Computed values

Calculations on SiO2 (P3121, No. 152) (α-quartz structure, in uniaxial strain normal to (0001), lateral lattice held) with r2SCAN (remark: past the peak, where the crystal may have given way) yield a true tensile stress (at 43.5% tensile strain) of 60.0 GPa.